Computed values

Heusler FeCo₂Si, +1% biaxial strain in (001), no Poisson relaxation by PW91 => total magnetic moment per atom 1.30 μB per atom [experiment: unstrained FeCo2Si (L2_1, Fm-3m): saturation moment per atom = 1.5 μB (5 K, bulk, prepared at 1000 C)]
orthorhombic BiSbSe₃ (Immm) by GGA-PBE => heat of formation -0.08 eV per atom